hydroxylated α-cristobalite SiO2(101) with 4.9 single silanols per nm², reaction O-Hf(NEtMe)3* + iPrOH → O-Hf(NEtMe)2(OiPr)* + HNEtMe (co-reactant's ligand exchange; following O-H* + Hf(NEtMe)4 → O-Hf(NEtMe)3* + HNEtMe; the grafted Hf is bonded to one O and one OH of the surface), 1.63 nm² simulation cell; ωB97M-V//r²SCAN+rVV10 (remark: r2SCAN+rVV10 missed its lab check on barriers; the saddle covers only part of the step); activation barrier (from the adsorbed state): 0.33 eV; transition-state energy (relative to the separated reactants): -0.65 eV; reverse barrier (from the adsorbed products): 0.47 eV; overall barrier (largest rise from any state to a later one, desorption included): 0.70 eV
H-covered Si(001)-(2×1) with rebonded SB step edges, apart from the reacting sites, reaction Si4H10(g) → Si2H5* + Si2H5* (dissociative adsorption) at two neighbouring rebonded atoms at a step's foot (bare Si and bare Si), 4.73 nm² simulation cell; HSE06-D3(BJ)//r²SCAN+rVV10 (remark: r2SCAN+rVV10 missed its lab check on barriers; a barrierless path may exist; a lower path may exist); activation barrier (from the adsorbed state): 0.35 eV; transition-state energy (relative to the separated reactants): -0.69 eV; reverse barrier: 2.47 eV; overall barrier (largest rise from any state to a later one): 0.35 eV